compound  system  functional  remark  result
bare α-Al2O3(0001)  C atom (in CO; bonded to O, and to Al of the surface) of the adsorbed product of the step CCTBA → CO* + C11H10Co2O5* (CCTBA dissociates at its Co-C bond), coverage 0.73 per nm²  r²SCAN ΔSCF on r²SCAN+rVV10 geometries  not checked against measurements; the product may have lower forms; functionals disagree widely  initial-state part of the C 1s shift (relative to C bonded to O and Co in gaseous CCTBA, a mean over 6 such atoms) 1.02 eV
monoclinic hafnium oxide  Hg at the Hf position ($\mathrm{Hg_{Hf}}$), charge -3, spin 1/2, about C1 symmetry, nucleus: O with 2 Hf at 1.93 to 2.01 Å and 1 Hg at 2.28 Å, 2.28 Å from the atom with the most spin  DD-PBE0 on HSE06 geometries  this charge is never the stable one  isotropic hyperfine interaction with the oxygen-17 nucleus -78.7 MHz; electron–nuclear dipolar coupling constant T for ¹⁷O (A∥ = A$_{iso}$ + 2T) -6.76 MHz; oxygen-17 quadrupole coupling constant (QCC) -0.53 MHz; spin-up minus spin-down electron count in the atom's Voronoi cell 0.057 electrons
surface decomposition of CH$_{3}$CH(CH$_{2}$)NC(CH$_{3}$)NC(CH$_{3}$)CH$_{3}$* to CH$_{3}$C(CH$_{3}$)NC(CH$_{3}$)NCH(CH$_{2}$)CH$_{2}$* + H* on the Al termination of NiAl(100)  -  RPBE//rev-vdW-DF2  -  activation energy from the adsorbed reactant 1.33 eV
the reaction AlH(CH3)2* → AlH(CH3)* + CH3* on Al-terminated Al3Ta(110) precovered with 5.7 I per nm²  1.4 nm² cell  r²SCAN+rVV10//rev-vdW-DF2  the same calculation in rev-vdW-DF2 missed its lab check on clean surfaces' barriers; the layer rearranges into a higher form than its reference, and a lower one may exist; an adsorbed state may be short-lived; only an estimate, as no saddle converged; further bonds break past the saddle; the top lies below the separated reactants or products  reverse activation barrier from the separately adsorbed products -0.06 eV
gallium vacancy near the interface of an Al$_{2}$O$_{3}$ layer on the Ga-terminated GaAs(001) surface  3.2 Å into the GaAs from interface 1, the upper cation-terminated (001) face of GaAs against Al2O3, at a site bonded to 4 As, Fermi level at the VBM of GaAs, against α-Ga  HISS  one site in one model; includes a wider rearrangement of the stack; not converged with the cell's size; a hybrid's energy for a metal is a doubtful reference; not checked against measurements  formation energy (q = 0) 2.88 eV
H interstitial in an amorphous In-Si mixed oxide (In:Si = 5:1 by moles of metal)  Fermi level at the conduction band minimum, against ½H2  HISS  a learned potential made the glass; the activation energy is too high, to judge by measurements on In-Ga-Zn oxides  standard deviation over samples of the minimum E$_{form}$ plus long-range migration barrier, charge state +1 0.15 eV
second transition state in the aqueous cleavage of the Si-O bond of Si(OSiH3)(OH)2-OH (a cluster model of SiO2) by HF with H3PO4  3 further explicit waters, etchant at 1 mol/L, its parts already together, associative path; at this point: H transfer  B3LYP-D4/C-PCM  -  internuclear distance of the scissile Si–O bond to the leaving group 1.723 Å; imaginary-mode frequency ν$_{i}$ (magnitude) 550 cm-1
ZrCp(NMe2)3 adsorbed on bare NiSi(010), in the setting Pnma, whose b is the shortest axis  coverage 0.44 per nm², intact  r²SCAN+rVV10  partly dissociated, with a bond stretched by over 18%; the thin slab distorts; the surface is metastable, as it has a lower form  q$_{ads}$ (Bader, net) -0.42 e